Relaxed structures from a DFT study of Pt on Si's site at the 90° Shockley partial in Si (Fd-3m)

They can include metastable forms and reference structures, such as a clean host or a free molecule. Learned potentials proposed many of the starting structures, and made any amorphous part.

The defect in the dipole's cell (PtSi575, charge -1, net moment 1 μB), relaxed in r2SCAN:
576
Lattice="18.8433 -18.9121 -0.0004 21.0148 18.9121 -0.0003 0 0 15.3992" pbc="T T T"
Si 16.447 -12.994 0.044
Si 23.08 -12.994 0.043
Si 18.663 -12.206 0.037
Si 25.253 -12.16 0.035
Si 11.928 -9.851 0.03
Si 7.475 -6.655 0.049
Si 9.706 -5.787 0.045
Si 30.711 5.796 0.048
Si 32.944 6.661 0.047
Si 26.257 9.056 0.001
Si 28.496 9.857 0.031
Si 15.145 12.206 0.005
Si 21.75 12.212 0.034
Si 17.328 13.012 0.031
Si 23.966 12.999 0.045
Si 21.003 -16.153 0.098
Si 16.54 -15.355 0.085
Si 9.696 -3.37 0.065
Si 31.761 -2.85 0.107
Si 5.063 -2.748 0.105
Si 35.339 2.754 0.094
Si 8.649 2.898 0.126
Si 30.714 3.382 0.075
Si 4.337 3.566 0.099
Si 17.219 15.365 0.079
Si 23.866 15.359 0.087
Si 19.4 16.165 0.086
Si 37.894 -0.394 0.16
Si 2.476 0.402 0.187
Si 35.609 0.39 0.199
Si 4.735 -0.392 0.257
Si 9.094 0.62 0.53
Si 31.295 -0.58 0.562
Si 11.365 0.63 1.421
Si 29.044 -0.617 1.489
Si 15.752 -0.394 1.689
Si 24.664 0.404 1.724
Si 26.366 -5.93 1.848
Si 26.426 -3.593 1.815
Si 13.151 -3.472 1.821
Si 19.899 -3.541 1.83
Si 28.638 -2.905 1.799
Si 15.452 -2.739 1.817
Si 22.133 -2.737 1.824
Si 22.409 -0.387 1.77
Si 18.017 0.396 1.753
Si 18.291 2.746 1.814
Si 24.972 2.75 1.832
Si 11.779 2.912 1.781
Si 20.529 3.549 1.828
Si 27.271 3.487 1.843
Si 13.994 3.599 1.8
Si 14.054 5.938 1.839
Si 15.292 -9.839 1.927
Si 21.943 -9.847 1.916
Si 28.52 -9.799 1.865
Si 17.523 -9.055 1.916
Si 24.139 -9.041 1.907
Si 30.737 -6.79 1.864
Si 17.558 -6.692 1.875
Si 24.161 -6.698 1.868
Si 13.086 -5.853 1.877
Si 19.79 -5.901 1.867
Si 20.634 5.909 1.865
Si 27.337 5.866 1.889
Si 16.258 6.714 1.857
Si 22.868 6.698 1.877
Si 9.686 6.798 1.859
Si 16.274 9.062 1.891
Si 22.899 9.062 1.915
Si 11.904 9.807 1.866
Si 25.131 9.847 1.929
Si 18.474 9.858 1.91
Si 18.432 12.213 1.949
Si 17.685 -16.144 2.015
Si 19.884 -15.353 2.013
Si 13.088 -13.018 1.978
Si 19.781 -12.996 1.967
Si 15.314 -12.21 1.964
Si 21.979 -12.201 1.961
Si 10.814 -9.025 1.957
Si 10.827 -6.619 1.958
Si 32.91 -5.967 1.953
Si 6.317 -5.886 1.979
Si 32.843 -3.634 2.013
Si 6.244 -3.513 2.016
Si 34.976 -2.754 2.023
Si 8.466 -2.648 2.026
Si 31.953 2.661 2.031
Si 5.438 2.768 2.034
Si 34.174 3.522 2.013
Si 7.567 3.66 2.038
Si 7.507 5.991 1.966
Si 29.595 6.633 1.962
Si 29.609 9.037 1.96
Si 25.105 12.218 1.964
Si 20.631 13.005 1.962
Si 20.523 15.362 2.004
Si 22.722 16.152 2.016
Si 1.39 -0.401 2.095
Si 38.986 0.404 2.08
Si 34.605 -0.407 2.188
Si 5.808 0.422 2.203
Si 8.088 -0.31 2.388
Si 32.329 0.328 2.405
Si 12.38 -0.302 3.417
Si 28.044 0.311 3.472
Si 25.752 -0.397 3.619
Si 14.677 0.408 3.591
Si 29.646 -3.747 3.744
Si 16.553 -3.537 3.75
Si 25.424 -2.742 3.732
Si 12.027 -2.644 3.739
Si 19.085 -0.397 3.691
Si 21.34 0.409 3.7
Si 15.002 2.752 3.717
Si 17.224 3.544 3.741
Si 10.775 3.758 3.733
Si 18.637 -9.842 3.846
Si 25.225 -9.826 3.836
Si 27.421 -9.05 3.792
Si 14.168 -9.047 3.848
Si 20.851 -9.049 3.837
Si 14.198 -6.666 3.807
Si 20.884 -6.69 3.797
Si 27.424 -6.731 3.776
Si 29.643 -6.052 3.777
Si 16.452 -5.901 3.795
Si 23.098 -5.887 3.789
Si 23.202 -3.531 3.751
Si 18.813 -2.749 3.751
Si 28.398 2.657 3.757
Si 21.612 2.761 3.754
Si 23.873 3.548 3.762
Si 17.324 5.903 3.779
Si 23.972 5.912 3.801
Si 10.78 6.063 3.772
Si 13 6.74 3.771
Si 19.542 6.699 3.794
Si 26.227 6.68 3.817
Si 13.002 9.059 3.791
Si 19.569 9.058 3.83
Si 15.198 9.839 3.827
Si 21.785 9.85 3.844
Si 21.004 -16.152 3.945
Si 16.552 -15.349 3.935
Si 16.454 -12.989 3.894
Si 23.081 -12.993 3.892
Si 18.669 -12.202 3.887
Si 25.254 -12.159 3.885
Si 11.929 -9.849 3.881
Si 7.473 -6.653 3.901
Si 9.705 -5.786 3.895
Si 9.696 -3.369 3.916
Si 35.355 2.759 3.949
Si 30.73 3.383 3.923
Si 4.337 3.567 3.947
Si 30.716 5.798 3.898
Si 32.948 6.664 3.899
Si 26.254 9.06 3.853
Si 28.494 9.861 3.884
Si 15.165 12.173 3.87
Si 21.75 12.211 3.881
Si 17.339 13.003 3.884
Si 23.966 12.998 3.893
Si 17.238 15.356 3.935
Si 23.867 15.359 3.934
Si 19.415 16.162 3.941
Si 31.774 -2.881 3.962
Si 5.064 -2.748 3.952
Si 37.945 -0.392 4.026
Si 2.477 0.402 4.023
Si 8.648 2.897 3.976
Si 4.735 -0.392 4.099
Si 35.689 0.402 4.081
Si 31.332 -0.606 4.387
Si 9.091 0.618 4.381
Si 29.073 -0.615 5.319
Si 11.362 0.629 5.272
Si 15.752 -0.393 5.544
Si 28.651 -2.9 5.648
Si 22.425 -0.385 5.617
Si 18.016 0.398 5.612
Si 24.689 0.403 5.571
Si 11.778 2.911 5.632
Si 28.52 -9.798 5.714
Si 30.737 -6.787 5.712
Si 17.56 -6.69 5.725
Si 24.165 -6.693 5.718
Si 13.085 -5.852 5.728
Si 19.793 -5.899 5.718
Si 26.371 -5.924 5.697
Si 26.435 -3.585 5.663
Si 13.15 -3.471 5.672
Si 19.902 -3.539 5.679
Si 15.452 -2.739 5.669
Si 22.138 -2.734 5.672
Si 18.289 2.749 5.666
Si 24.981 2.75 5.68
Si 20.528 3.55 5.684
Si 27.281 3.483 5.691
Si 13.993 3.597 5.651
Si 14.054 5.936 5.692
Si 20.633 5.91 5.718
Si 27.341 5.863 5.737
Si 16.26 6.707 5.711
Si 22.867 6.699 5.731
Si 9.685 6.798 5.708
Si 16.28 9.051 5.75
Si 11.903 9.81 5.714
Si 13.092 -13.016 5.829
Si 19.786 -12.992 5.818
Si 15.318 -12.208 5.814
Si 21.983 -12.198 5.811
Si 15.294 -9.838 5.777
Si 21.947 -9.843 5.766
Si 17.526 -9.054 5.766
Si 10.814 -9.024 5.808
Si 24.143 -9.037 5.757
Si 10.827 -6.619 5.809
Si 32.918 -5.982 5.803
Si 6.315 -5.883 5.83
Si 7.507 5.991 5.816
Si 29.6 6.63 5.814
Si 29.61 9.035 5.809
Si 22.897 9.064 5.767
Si 25.129 9.849 5.782
Si 18.478 9.853 5.761
Si 18.44 12.206 5.801
Si 25.103 12.22 5.815
Si 20.638 13.001 5.813
Si 17.696 -16.141 5.866
Si 19.892 -15.348 5.864
Si 32.859 -3.653 5.867
Si 6.241 -3.511 5.867
Si 34.989 -2.761 5.871
Si 8.464 -2.647 5.876
Si 1.421 -0.399 5.946
Si 39.037 0.413 5.934
Si 31.962 2.656 5.879
Si 5.436 2.768 5.884
Si 34.182 3.524 5.864
Si 7.566 3.659 5.888
Si 20.534 15.357 5.857
Si 22.731 16.151 5.867
Si 34.634 -0.411 6.031
Si 5.799 0.421 6.053
Si 8.082 -0.31 6.238
Si 32.357 0.32 6.227
Si 12.377 -0.303 7.268
Si 28.08 0.313 7.326
Si 14.672 0.407 7.441
Si 19.101 -0.397 7.544
Si 25.781 -0.396 7.467
Si 27.422 -9.048 7.641
Si 20.887 -6.688 7.647
Si 27.427 -6.729 7.625
Si 29.645 -6.047 7.625
Si 16.454 -5.9 7.645
Si 23.101 -5.885 7.638
Si 29.658 -3.743 7.594
Si 16.556 -3.536 7.6
Si 23.207 -3.528 7.599
Si 18.819 -2.748 7.601
Si 25.428 -2.737 7.579
Si 12.025 -2.644 7.589
Si 21.365 0.406 7.557
Si 28.413 2.659 7.606
Si 15.001 2.751 7.569
Si 21.62 2.759 7.605
Si 17.223 3.543 7.595
Si 23.884 3.542 7.615
Si 10.774 3.759 7.583
Si 17.324 5.901 7.634
Si 10.78 6.064 7.622
Si 12.998 6.745 7.621
Si 19.54 6.701 7.647
Si 13 9.066 7.643
Si 16.458 -12.987 7.744
Si 23.081 -12.992 7.743
Si 18.672 -12.2 7.737
Si 25.254 -12.159 7.735
Si 11.931 -9.85 7.731
Si 18.639 -9.84 7.696
Si 25.225 -9.825 7.686
Si 14.169 -9.047 7.698
Si 20.854 -9.047 7.687
Si 7.473 -6.652 7.749
Si 14.199 -6.666 7.657
Si 9.705 -5.785 7.745
Si 30.722 5.79 7.748
Si 23.977 5.907 7.652
Si 26.231 6.674 7.668
Si 19.57 9.059 7.684
Si 26.256 9.056 7.702
Si 15.197 9.841 7.68
Si 21.785 9.852 7.697
Si 28.494 9.862 7.731
Si 15.165 12.174 7.727
Si 21.75 12.212 7.736
Si 17.342 12.998 7.731
Si 23.966 13 7.746
Si 21.004 -16.152 7.799
Si 16.558 -15.346 7.785
Si 9.695 -3.369 7.765
Si 31.79 -2.89 7.803
Si 5.064 -2.747 7.806
Si 35.366 2.758 7.797
Si 8.647 2.898 7.826
Si 30.745 3.373 7.78
Si 4.337 3.567 7.799
Si 32.951 6.662 7.75
Si 17.246 15.347 7.783
Si 23.867 15.36 7.788
Si 19.421 16.16 7.787
Si 37.977 -0.391 7.859
Si 2.476 0.402 7.888
Si 35.739 0.408 7.905
Si 4.734 -0.391 7.958
Si 31.396 -0.608 8.218
Si 9.089 0.619 8.23
Si 11.36 0.629 9.121
Si 29.142 -0.618 9.165
Si 15.751 -0.394 9.39
Si 24.742 0.392 9.44
Si 26.372 -5.921 9.544
Si 26.44 -3.583 9.506
Si 13.151 -3.471 9.522
Si 19.909 -3.538 9.529
Si 28.651 -2.889 9.493
Si 15.452 -2.739 9.518
Si 22.148 -2.734 9.524
Si 22.459 -0.388 9.476
Si 18.015 0.397 9.456
Si 18.292 2.747 9.516
Si 24.996 2.744 9.534
Si 11.777 2.911 9.482
Si 20.529 3.55 9.531
Si 27.296 3.473 9.547
Si 13.992 3.599 9.501
Si 14.053 5.938 9.541
Si 15.295 -9.838 9.627
Si 21.946 -9.845 9.617
Si 28.52 -9.794 9.565
Si 17.526 -9.053 9.615
Si 24.142 -9.037 9.607
Si 30.735 -6.772 9.567
Si 17.562 -6.689 9.574
Si 24.168 -6.693 9.567
Si 13.086 -5.852 9.577
Si 19.796 -5.898 9.567
Si 20.634 5.91 9.567
Si 27.348 5.857 9.587
Si 16.258 6.711 9.564
Si 22.868 6.699 9.58
Si 9.686 6.801 9.558
Si 16.277 9.056 9.604
Si 22.899 9.063 9.617
Si 11.901 9.821 9.566
Si 25.13 9.848 9.631
Si 18.476 9.856 9.614
Si 17.69 -16.144 9.72
Si 19.887 -15.351 9.716
Si 13.094 -13.025 9.677
Si 19.783 -12.995 9.669
Si 15.317 -12.21 9.663
Si 21.981 -12.199 9.661
Si 10.815 -9.023 9.656
Si 10.828 -6.618 9.658
Si 32.915 -5.965 9.655
Si 6.316 -5.885 9.68
Si 32.842 -3.634 9.738
Si 6.242 -3.512 9.718
Si 34.988 -2.767 9.708
Si 8.464 -2.647 9.727
Si 31.981 2.6 9.724
Si 5.437 2.769 9.735
Si 34.178 3.512 9.71
Si 7.566 3.661 9.738
Si 7.507 5.993 9.666
Si 29.601 6.636 9.656
Si 29.61 9.038 9.655
Si 18.436 12.21 9.657
Si 25.104 12.219 9.666
Si 20.634 13.005 9.666
Si 20.528 15.361 9.712
Si 22.726 16.153 9.721
Si 1.402 -0.399 9.808
Si 34.696 -0.413 9.832
Si 39.005 0.406 9.804
Si 5.803 0.422 9.907
Si 8.084 -0.31 10.09
Si 32.45 0.243 10.082
Si 12.378 -0.302 11.116
Si 28.216 0.287 11.223
Si 25.861 -0.416 11.334
Si 14.673 0.408 11.289
Si 16.557 -3.537 11.448
Si 23.217 -3.53 11.45
Si 18.819 -2.749 11.448
Si 25.445 -2.748 11.435
Si 12.026 -2.644 11.438
Si 19.096 -0.398 11.386
Si 21.357 0.406 11.392
Si 15.001 2.752 11.417
Si 17.223 3.543 11.443
Si 10.774 3.76 11.433
Si 18.636 -9.844 11.545
Si 25.227 -9.823 11.536
Si 14.17 -9.045 11.547
Si 20.851 -9.05 11.536
Si 27.423 -9.04 11.49
Si 14.201 -6.665 11.506
Si 20.887 -6.69 11.496
Si 27.429 -6.719 11.474
Si 29.642 -6.014 11.476
Si 16.455 -5.9 11.494
Si 23.102 -5.888 11.488
Si 29.657 -3.7 11.451
Si 28.435 2.649 11.461
Si 21.62 2.759 11.451
Si 23.884 3.543 11.459
Si 17.324 5.901 11.483
Si 23.977 5.907 11.499
Si 10.779 6.065 11.471
Si 12.998 6.745 11.47
Si 19.541 6.701 11.496
Si 26.232 6.674 11.514
Si 12.999 9.066 11.49
Si 19.569 9.06 11.534
Si 15.192 9.85 11.533
Si 21.785 9.852 11.546
Si 21.003 -16.152 11.649
Si 16.545 -15.355 11.637
Si 16.45 -12.994 11.595
Si 23.082 -12.992 11.592
Si 18.665 -12.205 11.587
Si 25.254 -12.157 11.584
Si 11.933 -9.847 11.579
Si 7.474 -6.655 11.6
Si 9.705 -5.786 11.595
Si 9.695 -3.37 11.615
Si 31.742 -2.717 11.595
Si 35.348 2.748 11.649
Si 30.75 3.388 11.6
Si 4.337 3.567 11.649
Si 30.728 5.801 11.582
Si 32.952 6.669 11.593
Si 26.257 9.056 11.551
Si 28.496 9.858 11.581
Si 15.155 12.187 11.579
Si 21.75 12.212 11.585
Si 17.334 13.007 11.586
Si 23.966 12.999 11.596
Si 17.229 15.358 11.634
Si 23.866 15.359 11.639
Si 19.408 16.163 11.643
Si 5.063 -2.747 11.656
Si 37.926 -0.392 11.739
Si 2.475 0.402 11.739
Si 8.648 2.898 11.676
Si 4.734 -0.392 11.807
Si 35.659 0.389 11.793
Pt 31.173 -0.46 11.967
Si 9.091 0.62 12.08
Si 11.362 0.63 12.971
Si 29.12 -0.639 13.189
Si 15.752 -0.394 13.238
Si 22.443 -0.389 13.306
Si 18.016 0.397 13.303
Si 24.717 0.393 13.252
Si 11.778 2.912 13.331
Si 13.993 3.599 13.35
Si 28.519 -9.793 13.412
Si 30.727 -6.774 13.405
Si 17.56 -6.692 13.423
Si 24.158 -6.706 13.418
Si 13.086 -5.853 13.426
Si 19.793 -5.901 13.416
Si 26.36 -5.94 13.399
Si 26.423 -3.611 13.374
Si 13.151 -3.472 13.371
Si 19.907 -3.54 13.376
Si 28.62 -2.909 13.372
Si 15.453 -2.739 13.366
Si 22.144 -2.737 13.369
Si 18.291 2.747 13.364
Si 24.992 2.742 13.375
Si 20.529 3.55 13.378
Si 27.291 3.477 13.384
Si 14.054 5.938 13.389
Si 20.634 5.909 13.416
Si 27.346 5.858 13.434
Si 16.258 6.711 13.412
Si 22.868 6.699 13.427
Si 9.685 6.802 13.407
Si 11.901 9.82 13.411
Si 13.081 -13.026 13.524
Si 19.78 -12.997 13.518
Si 15.308 -12.215 13.513
Si 21.978 -12.203 13.511
Si 21.942 -9.85 13.466
Si 15.291 -9.842 13.476
Si 17.523 -9.056 13.465
Si 10.815 -9.025 13.505
Si 24.136 -9.046 13.457
Si 10.828 -6.62 13.507
Si 6.317 -5.885 13.53
Si 32.885 -5.917 13.484
Si 32.799 -3.563 13.518
Si 7.507 5.993 13.515
Si 29.604 6.626 13.502
Si 29.612 9.031 13.506
Si 16.276 9.057 13.451
Si 22.899 9.063 13.466
Si 25.131 9.847 13.479
Si 18.474 9.858 13.463
Si 18.433 12.213 13.504
Si 25.105 12.219 13.515
Si 20.633 13.005 13.515
Si 17.686 -16.145 13.569
Si 19.884 -15.353 13.565
Si 6.243 -3.513 13.567
Si 34.958 -2.748 13.56
Si 8.465 -2.648 13.577
Si 31.923 2.657 13.573
Si 5.437 2.769 13.584
Si 34.159 3.509 13.559
Si 7.566 3.661 13.588
Si 20.524 15.361 13.559
Si 22.723 16.152 13.57
Si 1.401 -0.4 13.657
Si 34.489 -0.422 13.696
Si 39.004 0.407 13.651
Si 5.803 0.422 13.756
Si 8.085 -0.31 13.939
Si 32.146 0.309 13.902
Si 12.379 -0.303 14.966
Si 28.004 0.312 15.052
Si 14.674 0.407 15.138
Si 19.095 -0.398 15.233
Si 25.732 -0.406 15.186
Si 21.356 0.406 15.236
Si 27.421 -9.051 15.343
Si 20.881 -6.694 15.347
Si 27.424 -6.732 15.327
Si 29.644 -6.055 15.332
Si 16.453 -5.901 15.343
Si 23.095 -5.892 15.338
Si 29.646 -3.754 15.3
Si 16.556 -3.537 15.298
Si 23.197 -3.536 15.303
Si 25.415 -2.751 15.284
Si 18.818 -2.75 15.297
Si 12.027 -2.645 15.287
Si 28.388 2.655 15.317
Si 15.001 2.751 15.266
Si 21.618 2.758 15.299
Si 17.224 3.542 15.291
Si 23.881 3.543 15.303
Si 10.775 3.761 15.282
Si 17.325 5.9 15.331
Si 23.977 5.907 15.347
Si 10.78 6.066 15.32
Si 12.999 6.746 15.318
Si 19.541 6.701 15.344
Si 12.998 9.067 15.336
Si 18.634 -9.845 15.395
Si 25.224 -9.827 15.386
Si 20.848 -9.052 15.386
Si 14.167 -9.049 15.397
Si 14.198 -6.667 15.356
Si 26.231 6.675 15.362
Si 19.569 9.06 15.382
Si 15.187 9.863 15.37
Si 21.785 9.852 15.395
